amorphous Si3N4 with 4.3 NH2 and 4.3 NH per nm², reaction BuNH2 → C4H10N* + H* (by N-H scission, opening one of the surface's Si-N bonds; BuNH2 = butylamine), 1.16 nm² cell
functional: ωB97M-V//r2SCAN+rVV10
remark: r2SCAN+rVV10 missed its lab check on barriers; its edge-sharing tetrahedra may be unusually reactive; one patch of a glass that a learned potential made; the slab has a lower form
activation barrier (from the adsorbed state): 1.69 eV
transition-state energy (relative to the separated reactants): 0.77 eV

clean Ge<sub>0.875</sub>Sn<sub>0.125</sub>(001)-(2×1) with a<sub>in</sub>-plane = a_Ge (ε = −1.9%), reaction SiH2Cl2(g) → SiHCl2* + H* (dissociative adsorption) at the two atoms of one dimer (bare Ge and bare Ge), periodic surface cell, 2.56 nm²
functional: r2SCAN+rVV10
remark: this method missed its lab check on barriers; one random arrangement of the alloy
activation barrier (from the adsorbed state): 0.48 eV
transition-state energy (relative to the separated reactants): 0.07 eV
reverse barrier: 1.72 eV
overall barrier (largest rise from any state to a later one): 0.48 eV

amorphous Al2O3 with 7.2 OH per nm², reaction OctPO3H2 → C8H18O3P* + H* (by O-H scission; OctPO3H2 = octylphosphonic acid), 2.22 nm² cell
functional: HSE06-D3(BJ)//r2SCAN+rVV10
remark: r2SCAN+rVV10 missed its lab check on barriers; includes a surface proton's move; one patch of a glass that a learned potential made; other bonds change too; the slab has a lower form
activation barrier (from the adsorbed state): 0.71 eV

α-cristobalite SiO2(101) with 4.9 single silanols per nm², reaction O-SiMe2(NMe2)* + H → O-SiMe(NMe2)* + CH4 (ligand's removal by a hydrogen atom; following O-H* + SiMe2(NMe2)2 → O-SiMe2(NMe2)* + HNMe2; the grafted Si is bonded to one O of the surface), 1.63 nm² cell
functional: ωB97M-V//r2SCAN+rVV10
remark: not checked against measurements
activation barrier (from the adsorbed state): 1.35 eV
transition-state energy (relative to the separated reactants): 1.39 eV
reverse barrier (from the adsorbed products): 2.06 eV
overall barrier (largest rise from any state to a later one, desorption included): 1.39 eV

hydrogen-passivated (2×1) reconstruction of the silicon (001) surface, outside the reaction site, reaction SiH2Cl2(g) → SiH2Cl* + Cl* (dissociative adsorption; SiH2Cl goes to the As atom and Cl to the Si atom) at the two atoms of one dimer (bare Si and bare As), periodic surface cell, 2.36 nm²
functional: r2SCAN+rVV10
remark: this method missed its lab check on barriers; a barrierless path may exist; a lower path may exist
activation barrier (from the adsorbed state): 0.66 eV
transition-state energy (relative to the separated reactants): 0.35 eV
reverse barrier: 0.71 eV
overall barrier (largest rise from any state to a later one): 0.66 eV

GaF<sub>3</sub>(01-12) (5-fold-coordinated site), ligand transfer F* + SiCl4 → Cl* + SiFCl3, which hands Cl to a top Ga atom (originally bonded to 5 F), 2.01 nm^2 surface supercell
functional: r2SCAN+rVV10
remark: this method missed its lab check on barriers
activation barrier (from the adsorbed state): 0.35 eV
transition-state energy (relative to the separated reactants): -0.39 eV
reverse barrier (from the adsorbed products): 0.74 eV
overall barrier (largest rise from any state to a later one, desorption included): 0.54 eV

otherwise H-terminated GaN(0001), reaction NH3(g) + CH3* → NH2* + CH4(g) (exchange with a surface group; the molecule's H atom bonds to the surface group's C atom, and the rest of the molecule stays on the surface) at a surface Sc atom next to Ga, 3/4 ML H, with an H-terminated Ga neighbour, 1.05 nm² supercell
functional: rev-vdW-DF2//r2SCAN+rVV10
remark: not checked against measurements
activation barrier (from the adsorbed state): 0.35 eV
transition-state energy (relative to the separated reactants): -1.47 eV
reverse barrier (from the adsorbed products): 0.95 eV

bare Ge(100), with buckled dimers (p(2×2)), reaction SiH2Cl2 → SiH2Cl* + Cl*, 1.28 nm² cell
functional: r2SCAN+rVV10
remark: this method missed its lab check on barriers; a lower path may exist
activation barrier (from the adsorbed state): 0.30 eV
transition-state energy (relative to the separated reactants): -0.21 eV

bare Co(0001), reaction WCl5 → WCl4* + Cl*, 0.84 nm² cell
functional: optB88-vdW//r2SCAN+rVV10
remark: r2SCAN+rVV10 missed its lab check on barriers; its electronic state is in doubt
activation barrier (from the adsorbed state): 0.11 eV

bare Mo(110), reaction benzotriazole → C6H4N3* + H* (by N-H scission), 1.12 nm² cell
functional: RPBE//r2SCAN+rVV10
remark: r2SCAN+rVV10 missed its lab check on barriers
activation barrier (from the adsorbed state): 0.90 eV
transition-state energy (relative to the separated reactants): -0.49 eV

otherwise adsorbate-free GaN(10-10) surface, reaction Ga(CH3)2* → GaCH3* + CH3* (decomposition of an adsorbed fragment; the group's CH3 moves to a surface Ga atom that is three or more bonds from its site, and its Ga atom bonds to a surface N atom that is two bonds from its site) at two bonded surface atoms (Ga-H and N-Ga(CH3)2), periodic surface cell, 1.32 nm²
functional: ωB97M-V//r2SCAN+rVV10
remark: r2SCAN+rVV10 missed its lab check on barriers
activation barrier: 0.24 eV
reverse barrier: 0.40 eV

W(110), with half a layer of O in threefold hollows (2×1), reaction Hf(NEtMe)4 → Hf(NEtMe)3* + NEtMe* (Hf(NEtMe)4 = tetrakis(ethylmethylamido)hafnium), 1.13 nm² cell
functional: r2SCAN+rVV10
remark: this method missed its lab check on barriers; crowded by its periodic images
activation barrier (from the adsorbed state): 0.12 eV
transition-state energy (relative to the separated reactants): -2.61 eV